First-principles data

At the PBE level, Sr<sub>2</sub>HfTiO<sub>6</sub> (Amm2, no. 38) (-2.4% biaxial strain in the (010) plane, other dimensions held) shows an electron effective mass m* of 1.21 m_0. At the LDA level, ordered Ge<sub>0.25</sub>Si<sub>0.75</sub>O<sub>2</sub> (C2, no. 5) (-0.8% uniaxial strain along [100]) shows an electron effective mass m* of 0.58 m_0. At the LDA level, ordered TlCl<sub>0.5</sub>I<sub>0.5</sub> (Amm2, no. 38) shows an electron effective mass m* of 0.30 m_0. At the BLYP level, Zr<sub>3</sub>Si<sub>3</sub>N<sub>8</sub> (R3, no. 146) shows an electron effective mass m* of 1.00 m_0. At the PBE level, WTeO<sub>6</sub> (P4mm, no. 99) shows an electron effective mass m* of 0.30 m_0. At the PBE level, LuTaO<sub>4</sub> (Cmmm, no. 65) (remark: doubtful) shows an electron effective mass m* of 0.92 m_0. According to PBE, ordered Zr<sub>0.5</sub>Ti<sub>0.5</sub>O<sub>2</sub> (Pc, no. 7) (on the lattice of HfZrO4) (remark: doubtful) has an electron effective mass m* of 1.82 m_0. At the r2SCAN level, MgZnSe2 (R3m) shows an electron effective mass m* of 0.16 m_0. According to PBE, K2NiF4-type Rb<sub>2</sub>MgF<sub>4</sub> (on the lattice of Rb2MnF4) has an electron effective mass m* of 0.50 m_0. At the r2SCAN level, PdHgP<sub>4</sub> (Pc, no. 7) shows an electron effective mass m* of 0.46 m_0. At the PBEsol level, ordered W<sub>0.75</sub>Mo<sub>0.25</sub>O<sub>3</sub> (P4mm, no. 99) (at 16 GPa) (remark: doubtful) shows an electron effective mass m* of 0.22 m_0. At the LDA level, Cs<sub>2</sub>NaYF<sub>6</sub> (Fm-3m, no. 225) shows an electron effective mass m* of 0.43 m_0. At the PBE level, ZnCdSSe (Pm, no. 6) (+2% uniaxial strain along [010]) shows an electron effective mass m* of 0.10 m_0. At the PBEsol level, SiGeN<sub>2</sub>O (P2<sub>1</sub>, no. 4) (-1% biaxial strain in the (100) plane) shows an electron effective mass m* of 0.42 m_0. At the r2SCAN+rVV10 level, Rb<sub>2</sub>TeCl<sub>3</sub>Br<sub>3</sub> (R3m, no. 160) (remark: doubtful) shows an electron effective mass m* of 0.47 m_0. According to PBEsol, MgGe<sub>3</sub>Zn<sub>2</sub>O<sub>6</sub> (P3m1, no. 156) has an electron effective mass m* of 0.77 m_0. At the PBE+U+D3(BJ)-ATM level, ZnSn3O4 (I4mm) shows an electron effective mass m* of 0.35 m_0. At the rev-vdW-DF2 level, Mo4SeTe7 (Pm) (+1.5% biaxial strain in the (001) plane) (remark: doubtful) shows an electron effective mass m* of 0.83 m_0. According to PBE, InGa3Al2P6 (P3m1) has an electron effective mass m* of 0.12 m_0. According to PBEsol, ScInN2 (R-3m) has an electron effective mass m* of 0.69 m_0. According to r2SCAN, TiSiC<sub>2</sub> (P6<sub>3</sub>mc, no. 186) has an electron effective mass m* of 0.39 m_0. According to LDA+U, Pb3SnTi2O9 (Cm) (-0.5% uniaxial strain along [010]) (remark: doubtful: the cell may not be fully relaxed) has an electron effective mass m* of 1.32 m_0. At the GFN1-xTB (tight binding) level, Cu<sub>3</sub>Cl<sub>2</sub>Br (Immm, no. 71) shows an electron effective mass m* of 0.27 m_0. At the PBEsol level, BaPO3 (P21/c) (+3% uniaxial strain along [100]) (remark: doubtful) shows an electron effective mass m* of 1.47 m_0.